trigonal Ti6CN (space group No. 163) was studied in r²SCAN, where its width of hyperbolic range equals 0.00 eV and its mean interband ε2 from 800 to 2500 nm equals 36.
Within r²SCAN, tetragonal CoYSi3 (space group No. 107) is found to have an elastic constant (C11) of 225 GPa, an elastic constant (C12) of 73.2 GPa, an elastic constant (C13) of 84.6 GPa, an elastic constant (C33) of 253 GPa, an elastic constant (C44) of 81.2 GPa and an elastic constant (C66) of 73.4 GPa.
tetragonal In3IrLa4 (space group No. 123) was studied in r²SCAN, where its states at Fermi level with spin-orbit coupling equals 0.71 per eV per atom.
rhombohedral Fe8HfY3 (space group No. 160) was studied in r²SCAN, where its sizes of spin moments (with spin-orbit coupling, Y) equals 0.52 μB, its sizes of spin moments (with spin-orbit coupling, Hf) equals 0.82 μB, its sizes of spin moments (with spin-orbit coupling, Fe) equals 2.56 μB and its net spin moment (with spin-orbit coupling) equals 14.58 μB per formula unit.
orthorhombic Sn4Ag4Sr3 (space group No. 71) was studied in r²SCAN, where its unscreened plasma energy of free electrons equals 3.45 eV, its least unscreened plasma energy over polarisations equals 3.00 eV, its lowest plasmon equals 11.35 eV, its sunlight absorbed by an opaque piece equals 50 %, its daylight through a 10 nm film equals 34 % and its width of hyperbolic range equals 0.00 eV.
triclinic C14H15BrClN3O3 (space group No. 2) was studied in r²SCAN+rVV10 shifted to the HSE06 gap, where its refractive index at long wavelengths equals 1.90, its electronic permittivity equals 3.63, its refractive index at 589 nm equals 1.67, its birefringence at long wavelengths equals 0.668, its birefringence at 589 nm equals 0.664 and its onset of direct absorption at 1 per μm equals 1.84 eV.
tetragonal CuHf2As3 (space group No. 115) was studied in r²SCAN, where its nearest neighbours (Cu–As) equals 2.60 Å and its nearest neighbours (Hf–As) equals 2.71 Å.
Ti2Co3Si2 (space group R3m) was studied in r²SCAN, where its permittivity at 633 nm (ε1) equals 20 and its permittivity at 633 nm (ε2) equals 19.
Within HSE, trigonal NbUAgO6 (space group No. 163) is found to have a calculated least direct gap of 2.93 eV, a calculated band gap with spin-orbit coupling of 2.67 eV and a calculated least direct gap with spin-orbit coupling of 2.69 eV.
Cs2TcBr6 (space group Fm-3m) was studied in HSE, where its calculated least direct gap equals 2.73 eV.
Within r²SCAN, LaMgRh2Si2 (space group P-3m1) is found to have an interband ε2 (3 eV) of 9.2 and an interband ε2 (5 eV) of 6.3.
monoclinic SnCsIF2 (space group No. 6) was studied in r²SCAN+rVV10 shifted to the HSE06 gap, where its onset of direct absorption at 1 per μm equals 3.61 eV, its calculated onset above band gap equals 0.00 eV, its onset of direct absorption at 10 per μm equals 3.78 eV, its direct absorption at 589 nm equals 0.00 per μm and its efficiency of an ideal solar cell 0.5 μm thick by direct absorption equals 0.8 %.